- Mg2TiO4 (magnesium orthotitanate) (P-1): HSE06+BSE ground-state direct-exciton binding energy 1.029 eV, lowest dipole-allowed exciton energy 3.605 eV, RI at 589 nm (incl. excitons) 2.124; vs lab value: Mg2TiO4 (cubic, Fd-3m): refractive index = 1.959 (at 589 nm)